Computed values

- CdSn2As2 (space group R-3m): r2SCAN+rVV10 magnetization M 0.0 Bohr magnetons per atom
- KEr2CuSe4 (space group Cmcm): r²SCAN (remark: 4f moments left out) magnetization M 0.0 Bohr magnetons per atom